Task: estimate the r²SCAN result for Al on Hf's site next to Al on Hf's site in monoclinic HfO2 (P21/c) (net spin 0 μB at charge 0 and 1 μB at charge -1, in a metastable form at charge -1) (remark: one charge is never the lowest (negative U); such values missed their lab check).
Answer: accepting-mode phonon energy ħΩ for charge state 0, along the 0/-1 configuration coordinate 55 meV and accepting-mode phonon energy ħΩ for charge state -1, along the 0/-1 configuration coordinate 28 meV

Q: What does r2SCAN+rVV10//rev-vdW-DF2 give for the elementary step SiH₄* → SiH₃* + H* on the Ni/Si-terminated NiSi(111) surface precovered by 0.6 iPr-dad nm⁻² (1.54 nm² cell, iPr-dad: 1,4-diisopropyl-1,4-diazabutadiene) (remark: the same calculation in rev-vdW-DF2 missed its lab check on clean surfaces' barriers; the top lies below the separated reactants or products)?
A: The forward barrier Ea,fwd, referenced to the adsorbed reactant is -0.01 eV, the reverse barrier height, Eb,rev, from products at infinite separation on the surface is 1.47 eV and the energy of the activated complex relative to the reactant in the gas phase is -0.30 eV.

Task: estimate the HSE06 (relaxed in HSE06) result for N on O's site in amorphous In-Ga-Zn oxide (In:Ga:Zn = 1:2:1) (mean over sites) (remark: a learned potential made the glass; not checked against measurements, and a related check on crystals missed).
Answer: correlation energy U 0.03 eV

Task: estimate the r²SCAN result for a Zn atom (bonded to 4 O; 2.51 Å from the defect) at interstitial H (charge +1; as a hydroxyl; nearest metals Zn at 2.5 Å, Zn at 2.5 Å, In at 2.7 Å, In at 2.7 Å and In at 2.7 Å) in amorphous In-Ga-Zn oxide (In:Ga:Zn = 1:1:2) (remark: not checked against measurements; a learned potential made the glass; includes a lasting rearrangement of the glass; without the cell's charged background, about 0.2 eV higher per unit of positive charge; with the core hole its sign may differ).
Answer: Zn 1s binding energy shift in the initial-state approximation, relative to the Zn mean in the pristine film 0.02 eV and initial-state zinc 1s core-electron binding energy minus that of the same atom without the defect 0.33 eV

Q: What does transition-state theory with Eckart tunneling on PBE0-D3(BJ)//ωB97X-D3(BJ) give for the gas-phase protolysis WO2Cl2 + HN(CH3)2 → WO2(N(CH3)2)Cl + HCl (remark: the same calculation in ωB97M-V missed its lab check on rates)?
A: The log10 k_HPL at 100 °C (k in cm³/molecule/s) is -18.9, the log10 k_HPL at 200 °C (k in cm³/molecule/s) is -18.0, the log10 k_HPL at 300 °C (k in cm³/molecule/s) is -17.4 and the log10 k_HPL at 400 °C (k in cm³/molecule/s) is -16.9.

Q: What does ωB97X-D3(BJ) give for the TS of the protolysis PtCl₂(CO)₂(g) + H₂O₂(g) → Pt(OOH)Cl(CO)₂(g) + HCl(g) (singlet path)?
A: The length of the forming H–Cl bond is 2.07 Å and the MBO of the forming H–Cl bond is 0.15.

Task: estimate the r2SCAN with semicore states result for an O atom (bonded to 2 Ga and 1 Zn at 1.84 to 1.94 Å) in amorphous oxide of Ga and Zn in the atomic ratio 1:2 (defect-free, quenched sample 4) (remark: such values missed their lab check; a learned potential made the glass).
Answer: ¹⁷O NMR quadrupolar coupling parameter C_Q 5.58 MHz

Task: estimate the ωB97X-D3(BJ) result for the reactant complex of the gas-phase reaction MoH2Cp2 + Si(OCH3)(OSiH3)3 → MoH2(CH3O)Cp + Si(OSiH3)3(cyclo[CHCHCHCHCH]) (singlet; second reactant: a molecular model of a methoxy group; surface modeled: silica).
Answer: S − S(separated reactants) at 298 K and 1 bar -191.6 J/(mol K) and Hirshfeld partial charge summed over the first reactant's atoms 0.06 e

Task: estimate the r2SCAN ΔSCF on r2SCAN+rVV10 geometries result for a Hf atom (bonded to 4 Cl, and to 2 O of the surface) of intact adsorbed HfCl4 on pristine (010) facet of β-phase Ga₂O₃ (coverage 0.73 per nm²) (remark: not checked against measurements; the surface is metastable, as it has a lower form; at best metastable, as a reacted form is lower; a bond of the surface opens; less sure for a transition metal in a compound).
Answer: Hf 4f7/2 binding energy shift relative to Hf bonded to 4 Cl in gas-phase HfCl₄ -1.19 eV, Hf 4f7/2 initial-state shift vs. Hf bound to 4 Cl in HfCl₄(g) 0.00 eV and Hf 4f7/2 final-state shift (screening part only) vs. Hf bonded to 4 Cl in HfCl₄(g) -1.19 eV

Task: estimate the rev-vdW-DF2 result for the bond scission of adsorbed ZnF₂ that gives ZnF* and F* on platinum (111) (remark: this method missed its lab check).
Answer: forward barrier Ea,fwd, referenced to the adsorbed reactant 0.28 eV and energy of the activated complex relative to the reactant in the gas phase -0.78 eV

Task: estimate the r2SCAN ΔSCF on r2SCAN+rVV10 geometries result for an F atom (bonded to Mo; one of 6 alike) of intact adsorbed MoF6 on bare GaAs(110) (coverage 0.74 per nm²) (remark: its lab check passed, but had no case like this; less sure, as electrons probably drifted into a level that the hole pulls down).
Answer: BE(F 1s) relative to E_vac of the surface prior to adsorption (single-line experimental calibration) 689.66 eV

Q: What does r²SCAN give for silicon-doped Ga₂O₃ in the α (R-3c) phase (Si on 6.25% of Ga sites, 2.6×10²¹ Si atoms per cm³) (periodic array of neutral dopants, at the undoped r2SCAN lattice, no spin-orbit coupling) (remark: the same calculation in HSE06 missed its lab check)?
A: The EF relative to the VB edge is 5.164 eV, the m*e,opt is 0.552 m0 and the intraband plasma frequency is 2.54 eV.

Q: What does HSE06-D3(BJ)//r2SCAN+rVV10 give for the reaction Zn(C2H5)2(g) → ZnC2H5* + C2H5* (dissociative adsorption; ZnC2H5 goes to the P atom and C2H5 to the In atom) at two bonded surface atoms (bare In and bare P) on adsorbate-free InP(110) (1.47 nm² cell) (remark: not checked against measurements)?
A: The E(pre-reaction complex) − E(surface) − E(gas-phase reactant) is -1.16 eV and the energy of reaction from isolated reactants to product is -1.67 eV.

Task: estimate the r²SCAN result for a defect pair of Hf incorporated on the Si sublattice and F in an interstitial position in α-quartz SiO₂ (P3₂21) (net spin 1 μB at charge 0 and 0 μB at charge -1, in a metastable form at charge 0) (remark: this method missed its lab check).
Answer: ε(−1/0) − Ev 1.08 eV and Ec − ε(−1/0) 5.53 eV

Q: What does r2SCAN+rVV10 give for the band of the N-H stretch of weakly hydrogen-bonded NH bonded to two Si (one mode per cell) at the reacting site after the step N-H* + Hf(NMe2)4 → N-Hf(NMe2)3* + HNMe2 on a-Si₃N₄ surface (4.3 NH₂ nm⁻², 4.3 NH nm⁻²) (1.2 nm² cell) (remark: one small patch, and a learned potential made the glass; the product may have lower forms)?
A: The average bond length for the stretching mode is 1.008 Å, the interatomic force constant along the bond axis, from the Cartesian Hessian is 43.2 eV/Å² and the H-bond length d(H···C) is 2.53 Å.

Task: estimate the r²SCAN result for aluminum interstitial in amorphous GeSe₂ (charge +1, mean over cells) (remark: a learned potential made the glass; the guest binds to a flaw of the glass in some cells).
Answer: q_Bader(Al) at the starting point of migration 2.23 e, total magnetic moment in the initial state of migration 0.0 μ_B, shortest interatomic distance to Al in the initial state of migration 2.36 Å and initial-state strain energy of the glass matrix for migration 2.51 eV

Task: estimate the r2SCAN+rVV10 result for a free-standing (011) slab of polar orthorhombic (Pca21) ZrO₂ with 8 cation layers (polar axis c, bare) (remark: not checked against measurements; it may have no barrier to the lower form; only metastable).
Answer: mean Bader charge of the cations in cation layer 1 from the face the polarization points toward 2.59 e, mean Bader charge of the cations in cation layer 2 from the face the polarization points toward 2.67 e, mean Bader charge of the cations in cation layer 3 from the face the polarization points toward 2.67 e, mean Bader charge of the cations in cation layer 4 from the face the polarization points toward 2.67 e, mean Bader charge of the cations in cation layer 5 from the face the polarization points toward 2.67 e and mean Bader charge of the cations in cation layer 6 from the face the polarization points toward 2.68 e

Task: estimate the r2SCAN with semicore states result for a Ga atom (bonded to 5 O at 1.85 to 2.16 Å) in non-crystalline In–Ga–Zn oxide with [In]:[Ga]:[Zn] = 1:4:1 (defect-free, quenched sample 3) (remark: such values missed their lab check; a learned potential made the glass).
Answer: C_Q (e²qQ/h) of ⁷¹Ga -14.8 MHz

Q: What does B3LYP-D4/C-PCM with no outer waters give for [Cd(C₆H₅O₇)(OH)(H₂O)]²⁻(aq) (roughly trigonal bipyramidal, singlet, ligand bound by 1 alcohol OH and 2 carboxyl O, protonated at coordinated alcohol O; ligand, in any protonation state: citrate)?
A: The O–H distance for the bond involving the most positive hydrogen atom is 0.970 Å, the zero-point vibrational energy (ZPVE) is 401.8 kJ mol⁻¹ and the coordination number of Cd is 5.

Task: estimate the DLPNO-CCSD(T)/CBS//B3LYP-D4 plus ωB97M-V/SMD solvation with no outer waters result for the aqueous equilibrium [Rh(H2O)6]³⁺ + C3H3N2⁻ ⇌ [Rh(C3H4N2)(OH)(H2O)4]²⁺ + H2O (ligand, in any protonation state: imidazole) (remark: the same calculation in ωB97M-V/SMD missed its lab check; the method's mean absolute error on like measurements is 9.5 log units).
Answer: log10 K_assoc at T = 25 °C 37.1

Task: estimate the r²SCAN result for the defect pair of ruthenium and off-center fluorine, each replacing one molybdenum atom, in Mo (Im3̄m) (108-site supercell, 3.30 Å apart, on lattice sites 3.15 Å apart, sharing 2 host neighbours, F beside 5 Mo).
Answer: relaxation volume change ΔV_rel on pairing -0.2 Å^3, maximum host-atom displacement 0.07 Å, QTAIM atomic charge q(Ru) -0.88 e, nearest Ru–Mo separation 2.72 Å, distance of the ruthenium atom from its nominal lattice position 0.04 Å and QTAIM atomic charge q(F) -0.79 e

Q: What does HISS give for C on Ge's site next to P on Ge's site in diamond-cubic Ge (Fd-3m) (net spin 0 μB at charge +1 and 1 μB at charge 0) (remark: the pair isn't bound at some charges; this method missed its lab check)?
A: The ε(0/+1) − Ev is 0.42 eV and the Ec − ε(0/+1) is 0.64 eV.

Q: What does r²SCAN give for an O atom (bonded to 1 Ga and 2 Zn; to 1 Ga and 3 Zn without the defect; 1.96 Å from the defect) at interstitial H (charge +1; as a hydroxyl; nearest metals Ga at 2.4 Å, Ga at 2.5 Å, Ga at 2.6 Å, Zn at 2.9 Å and Zn at 3.1 Å) in amorphous oxide of Ga and Zn in the atomic ratio 1:1 (remark: not checked against measurements; a learned potential made the glass; includes a lasting rearrangement of the glass; without the cell's charged background, about 0.2 eV higher per unit of positive charge; with the core hole its sign may differ)?
A: The O 1s binding energy shift in the initial-state approximation, relative to the O mean in the pristine film is -0.10 eV and the initial-state oxygen 1s core-electron binding energy minus that of the same atom without the defect is 0.19 eV.

Task: estimate the r²SCAN result for Cd incorporated on the Ir sublattice in IrSi (Pnma).
Answer: QTAIM atomic charge q(Cd) 0.38 e, Cd site moment, m(Cd) 0 μ_B, Ω_rel 7.6 Å^3, nearest Cd–Si separation 2.58 Å and nearest Cd–Ir separation 2.76 Å